Calculated properties

| Compound | Symmetry | System | expt. | Method | Heat of formation [eV/atom] |
|---|---|---|---|---|---|
| monoclinic BiSb₃Te₃S₃ | No. 8 | - | - | r²SCAN+rVV10 | -0.23 |
| monoclinic Ho₂C₂Se | No. 15 | - | - | r²SCAN | -1.11 |
| rhombohedral CdAl₂O₄ | No. 160 | - | CdAl2O4 (phase not stated): formation enthalpy -1919 kJ/mol (298 K) | r²SCAN | -2.66 |
| tetragonal MgZrN₂ | No. 141 | - | - | r²SCANh | -1.63 |
| orthorhombic Hf₃Cu₂Ge₃ | No. 63 | - | - | r²SCAN+rVV10 | -0.58 |
| trigonal Mo₂SeS₃ | No. 156 | - | - | r²SCAN+rVV10 | -0.93 |
| tetragonal Ti₅Al₂Sn | No. 139 | - | - | PBEsol | -0.37 |
| rhombohedral FePd₆ | No. 166 | - | - | r²SCAN | -0.03 |
| tetragonal Hg₃BeTe₄ | No. 121 | - | - | r²SCAN+rVV10 | -0.23 |
| orthorhombic HfNbGe | No. 62 | - | - | r²SCAN | -0.70 |
| monoclinic Pt₂Cu | No. 12 | - | - | r²SCAN | -0.14 |
| tetragonal CeMo₂Si₂C | No. 123 | - | - | r²SCAN | -0.54 |
| spiroffite (Mn₂Te₃O₈) | - | - | - | r²SCANh | -1.43 |
| tetragonal AgCuZnGeTe₄ | No. 82 | - | - | HSE06+D3 | -0.18 |
| Zr2CoCuGe2 | P3m1 | - | - | r²SCAN | -0.65 |
| KSc3Se4 | P63/mmc | - | - | r²SCAN+rVV10 | -1.86 |
| orthorhombic Ca₃AuN | No. 62 | - | - | r²SCAN | -0.85 |
| orthorhombic GdGaO₃ | No. 62 | - | - | HSE06 | -2.77 |
| Bi12MnIn3O28 | P1 | - | - | r²SCANh | -1.25 |
| rhombohedral La₃BiO₆ | No. 148 | - | - | r²SCANh | -3.06 |
| LiBiBr4 | C2/m | - | - | r²SCAN | -1.12 |
| rock-salt TbSe | Fm-3m | - | - | r²SCAN+rVV10 | -2.06 |
| monoclinic Sr₇MgTi₁₂O₃₂ | No. 8 | - | - | HSEsol | -3.29 |
| orthorhombic AgInTeSe | No. 24 | - | - | r²SCAN | -0.45 |
| stannite Cu₂ZnSiS₄ | No. 121 | no spin | - | r²SCAN | -0.68 |
| Ag3Zn | Cmce | - | - | r²SCAN | -0.01 |
| orthorhombic Ni₄SiP | No. 62 | - | - | r²SCAN | -0.50 |
| orthorhombic WCd₁₁As₂₄ | No. 21 | - | - | r²SCAN+rVV10 | -0.02 |
| monoclinic ZnSnSbP | No. 9 | - | - | r²SCAN+rVV10 | -0.15 |
| tetragonal RhCu₂Zn₅ | No. 123 | - | - | r²SCAN+rVV10 | -0.22 |
| cubic Li₂AuSn | No. 216 | - | - | r²SCAN | -0.55 |
| tetragonal SrAu₂Ge₂ | No. 139 | - | - | LDA | -0.55 |